Calculated properties

According to ωB97M-V/SMD//B3LYP-D4, the first transition state of the HF$_2$⁻ (with NH$_4$⁺) cleavage of the Si-Ge bond in SiH(GeH$_3$)$_2$-GeH$_3$, a cluster model of SiGe, in water (3 further explicit waters, etchant at 1 mol/L, its parts already together, associative path; at this point: Si-F forms and 2 H transfers) has a Si-Ge Wiberg bond order (bond to the leaving group) of 0.82, a net atomic charge of the silicon centre from intrinsic atomic orbitals of 0.40 e, a leaving Ge atom charge (IAO) of 0.06 e and a Wiberg index of the developing Si···F bond of 0.22.
According to ωB97M-V/SMD//B3LYP-D4, the first intermediate in the dissolution of SiGe in water, hydrolysing the Si-Ge bond of the cluster model Si(GeH$_3$)(OH)$_2$-GeH$_3$ (6 further explicit waters, in pure water, associative path; at this point: adduct) has a Si-Ge Wiberg bond order (bond to the leaving group) of 0.79, a net atomic charge of the silicon centre from intrinsic atomic orbitals of 1.23 e and a leaving Ge atom charge (IAO) of 0.03 e.
According to ωB97M-V/SMD//B3LYP-D4, the second transition state in the aqueous oxidation of the Si-Ge bond of Si(OH)-Ge at a corner of a ten-atom cage cut from silicon and capped with H, as on a (111) face, with Si elsewhere (a cluster model of SiGe) by HO2⁻ (3 further explicit waters, etchant at 1 mol/L, multistep oxidation; at this point: Ge-O forms, Si-Ge breaks and O-O breaks) has a Si-Ge Wiberg bond order (bond to the leaving group) of 0.47, a net atomic charge of the silicon centre from intrinsic atomic orbitals of 0.89 e and a leaving Ge atom charge (IAO) of -0.11 e.
According to ωB97M-V/SMD//B3LYP-D4, the transition state in the aqueous oxidation of the Si-Ge bond of SiH2-Ge on an edge of a ten-atom cage cut from silicon and capped with H, as on a (100) face, with Si elsewhere (a cluster model of SiGe) by peracetic acid (3 further explicit waters, etchant at 1 mol/L, one-step oxidation; at this point: Ge-O forms, Si-O forms, Si-Ge breaks, O-O breaks and H transfer) (remark: a structure keeps a stray imaginary mode) has a Si-Ge Wiberg bond order (bond to the leaving group) of 0.72, a net atomic charge of the silicon centre from intrinsic atomic orbitals of 0.59 e, a leaving Ge atom charge (IAO) of -0.12 e and a Wiberg index of the developing Si···O bond of 0.44.
According to ωB97M-V/SMD//B3LYP-D4, the first intermediate in the aqueous oxidation of the Si-Ge bond of SiH(OH)2-GeH3 (a cluster model of SiGe) by H2O2 with HF (3 further explicit waters, etchant at 1 mol/L, its parts already together, multistep oxidation; at this point: adduct) has a Si-Ge Wiberg bond order (bond to the leaving group) of 0.88, a net atomic charge of the silicon centre from intrinsic atomic orbitals of 1.25 e and a leaving Ge atom charge (IAO) of 0.12 e.
At the ωB97M-V/SMD//B3LYP-D4 level, the first transition state for Si-Ge bond cleavage by HF with H$_3$O⁺ in the SiGe cluster model SiH(OH)$_2$-GeH$_3$ in water (3 further explicit waters, etchant at 1 mol/L, its parts already together, associative path; at this point: Si-F forms and H transfer) shows a Si-Ge Wiberg bond order (bond to the leaving group) of 0.91, a net atomic charge of the silicon centre from intrinsic atomic orbitals of 1.27 e, a leaving Ge atom charge (IAO) of 0.17 e and a Wiberg index of the developing Si···F bond of 0.25.
According to ωB97M-V/SMD//B3LYP-D4, the second transition state in the aqueous oxidation of the Si-Ge bond of SiH2(GeH3)-GeH3 (a cluster model of SiGe) by H2O2 (6 further explicit waters, etchant at 1 mol/L, multistep oxidation; at this point: Ge-O forms, Si-Ge breaks, O-O breaks and 3 H transfers) has a Si-Ge Wiberg bond order (bond to the leaving group) of 0.63, a net atomic charge of the silicon centre from intrinsic atomic orbitals of 0.61 e and a leaving Ge atom charge (IAO) of 0.09 e.
According to ωB97M-V/SMD//B3LYP-D4, IM2 in aqueous HF$_2$⁻/NH$_4$⁺ cleavage of the Si–Ge bond of the SiGe model cluster SiH(GeH$_3$)$_2$–GeH$_3$ (3 further explicit waters, etchant at 1 mol/L, its parts already together, associative path; at this point: with the bond broken and a new group on the center) has a Si-Ge Wiberg bond order (bond to the leaving group) of 0.07, a net atomic charge of the silicon centre from intrinsic atomic orbitals of 0.72 e, a leaving Ge atom charge (IAO) of -0.30 e and a Wiberg bond index of the newly formed Si–F bond of 0.51.
At the ωB97M-V/SMD//B3LYP-D4 level, the second transition state in the aqueous oxidation of the Si-Ge bond of SiH(OH)2-GeH3 (a cluster model of SiGe) by H2O2 with NH3 (3 further explicit waters, etchant at 1 mol/L, its parts already together, multistep oxidation; at this point: Ge-O forms, Si-Ge breaks, O-O breaks and 2 H transfers) shows a Si-Ge Wiberg bond order (bond to the leaving group) of 0.65, a net atomic charge of the silicon centre from intrinsic atomic orbitals of 1.37 e and a leaving Ge atom charge (IAO) of 0.10 e.
According to ωB97M-V/SMD//B3LYP-D4, the first intermediate of Si-Ge bond rupture in SiF$_3$-Ge(GeH$_3$)$_3$ (cluster representation of SiGe) by F⁻ in water (3 further explicit waters, etchant at 1 mol/L, associative path; at this point: adduct) has a Si-Ge Wiberg bond order (bond to the leaving group) of 0.85, a net atomic charge of the silicon centre from intrinsic atomic orbitals of 1.74 e and a leaving Ge atom charge (IAO) of -0.24 e.
According to ωB97M-V/SMD//B3LYP-D4, the transition state of the aqueous hydrolytic cleavage of Si-Ge in SiH$_2$(GeH$_3$)-GeH$_3$ (SiGe model cluster) (no further explicit waters, etchant at 1 mol/L, direct path with no adduct; at this point: Si-O forms, Si-Ge breaks and H transfer) has a Si-Ge Wiberg bond order (bond to the leaving group) of 0.31, a net atomic charge of the silicon centre from intrinsic atomic orbitals of 0.72 e, a leaving Ge atom charge (IAO) of -0.27 e and a Wiberg index of the developing Si···O bond of 0.49.